DFT results

At the r2SCAN level, strontium peroxide (space group I4/mmm) (under 12 GPa) shows an electron effective mass m* of 0.56 mₑ. According to AK13, Nb2O5 (space group P-1) (at 12 GPa) (remark: doubtful) has an electron effective mass m* of 1.48 mₑ. When Nb2O5 (phase not stated) at ambient pressure is measured, the electron mass is 3 m_e (density-of-states). At the PBEsol level, Cs4SrCaMg2Bi4 (space group P1) shows an electron effective mass m* of 0.12 mₑ. According to HSE06, carbon ditelluride (space group Pa-3) (remark: doubtful: the result may have an error that comes from the set-up or the analysis) has an electron effective mass m* of 1.76 mₑ.